DFT results

aqueous cleavage of the Si-C bond of Si(OH)2-CH2 in the ring Si(OH)2CH2(SiH2CH2)2 (a cluster model of SiC or SiCO) by HF, 3 additional explicit water molecules, 1 M etchant, associative mechanism by PBE0-D3(BJ)/SMD//B3LYP-D4 (remark: this method missed its lab check; the change with temperature is unreliable; a lower path may exist) => log10 of the pseudo-first-order Eyring rate constant per bond in s⁻¹ at 80 °C and 1 mol/L etchant -13.3
amorphous In-Zn oxide (In:Zn = 5:1), In atom (bonded to 5 O and 1 H; to 6 O without the defect; 2.14 Å from the defect) at an O vacancy holding one H (charge +1; as H on metal; the missing O was bonded to 3 In; nearest metals In at 1.9 Å, In at 2.0 Å, In at 2.1 Å, In at 3.6 Å and In at 3.7 Å) by LAK on r2SCAN geometries (remark: such values missed their lab check, which had only other elements; a learned potential made the glass) => ¹¹⁵In quadrupolar coupling constant C_Q 228 MHz
adsorbed copper cluster of 4 atoms on clean monoclinic WO3(001), most stable cluster geometry obtained, surface reaction not included by HSE06+D3(BJ)//r2SCAN+rVV10 (remark: the same calculation in r2SCAN+rVV10 missed its lab check; the program warned about an electronic state) => binding energy per atom relative to isolated adatoms (positive = bound) -0.15 eV, energy released per atom on forming the adsorbed cluster from free gas-phase atoms (positive if exothermic) 2.52 eV, reaction energy for dissociation into adsorbed fragments of 2 and 2 atoms 0.86 eV
glassy GeS2, one N2 molecule, at the TS, bottleneck of one cell, d(center–nearest atom) = 2.39 Å in the unperturbed host, guest–host d_min = 2.88 Å for N···S by r2SCAN+rVV10 (remark: a learned potential made the glass; the top is approximate, as no saddle converged) => net charge of the molecule from Bader analysis -0.05 e, intramolecular bond distance 1.113 Å, largest shift in position of a host atom 0.68 Å, E_strain (glass) 0.37 eV
ZnF2(110), reaction Zn* + 2 F* + 2 PEt3(g) → Zn vacancy + ZnF2(PEt3)2(g) at a top Zn atom (originally bonded to 5 F), 1.65 nm² cell by ωB97M-V//r2SCAN+rVV10 (remark: not checked against measurements) => overall reaction energy per atom removed 1.70 eV
alpha-quartz SiO2 (P3221, #154), carbon–arsenic complex (C_O–As_Si), net magnetization 0 μB (q = -1), 1 μB (q = -2), metastable geometry for q = -1 by HSE06 (remark: it has rearranged away from the named sites; one charge is never the lowest (negative U); the pair isn't bound at some charges; such energies were too low in their lab check) => vertical photoionization energy for electron emission from charge state -2 3.07 eV, vertical emission energy for radiative capture of a hole by the defect in charge state -2 4.75 eV
IrO2 (P42/mnm, #136), Ar_i migration, least favorable direction for diffusion, contained in the (001) plane by r2SCAN+rVV10 + harmonic transition-state theory on rescaled r2SCAN geometries and vibrations (remark: not checked against measurements; the small cell strains the saddle, raising its energy; most of the impurity would be trapped at vacancies, so a measured diffusivity would be lower) => common logarithm of the diffusion constant in m² s⁻¹ at 100 °C -44.6, common logarithm of the diffusion constant in m² s⁻¹ at 400 °C -27.5, common logarithm of the diffusion constant in m² s⁻¹ at 800 °C -19.6, diffusion activation energy Q (from the slope of the Arrhenius plot at 400 °C) 2.85 eV, log10 of the diffusion pre-exponential factor D0 (m²/s) at 400 °C -6.2
the reaction SiH2Cl2* → SiH2Cl* + Cl* on Co/Si-terminated CoSi(100) precovered with 1.9 (EtCp) per nm², 1.56 nm² cell by r2SCAN+rVV10//rev-vdW-DF2 (remark: the same calculation in rev-vdW-DF2 missed its lab check on clean surfaces' barriers; the barrier may be too high, as the path starts above the reactants' lowest state; the slab's lower magnetic state isn't used) => Ea,rev (from separately adsorbed products) 0.87 eV, apparent activation barrier, referenced to the gas-phase reactant -1.23 eV
anatase TiO2:In,Cl (1 In replacing Ti, 1 Cl replacing O, 8-formula-unit cell), stress-free P1 structure, lowest-energy arrangement identified, parent anatase axes, a ≤ b by LDA (remark: the same calculation in r2SCAN+rVV10 missed its lab check; functionals give different forms of the anatase cell; functionals disagree on how polar it is; the cell is polar, so this may be a frozen ferroelectric's response; one mode may be slightly unstable) => soft phonon frequency for polarization along c 279 cm⁻¹, fraction of the c-axis ionic permittivity due to the soft mode 0.11
Ge(100)-(2×1), with one I on each dimer atom, etch step (*Ge)2(*GeI)GeI + H2O(g) → (*Ge)2(*GeI)Ge(OH) + HI(g) (H2O replacing I), 1.28 nm² cell by r2SCAN+rVV10 (remark: its k-points omit Γ, so the gap may be too wide) => HOMO level of the slab before the etch step (E_vac = 0) -5.54 eV, vacuum-referenced lowest unoccupied eigenvalue of the slab prior to the step -4.41 eV, E_HOMO of the reacted slab (E_vac = 0, any gas product removed) -5.49 eV
tetragonal SrTiO3, cobalt replacing titanium, charge 0, spin 1/2, about C1 symmetry, nucleus: O with 1 Co at 1.91 Å, 1 Ti at 1.98 Å and 4 Sr at 2.66 to 2.77 Å, 1.91 Å from the atom with the most spin by r2SCAN on HSE06 geometries (remark: some of the distortion may be the host's own; in a test radical the isotropic part was over 25% off the all-electron value) => isotropic part of the ¹⁷O hyperfine tensor 1.98 MHz, axial component of the ¹⁷O hyperfine tensor, (A∥ − A_iso)/2 4.97 MHz
Ir(acac)(CO)2 adsorbed on Ir(111) precovered with 23.0 B per nm², 1.61 nm² cell, acac: acetylacetonate by rev-vdW-DF2 (remark: the layer has a lower arrangement that the search missed; the search may have missed a lower arrangement of the layer) => net charge of the adsorbed species by Bader analysis -1.03 e, adsorption-induced work function shift Δφ -0.86 eV, upper end of the adsorbate's harmonic vibrational spectrum 3066 cm⁻¹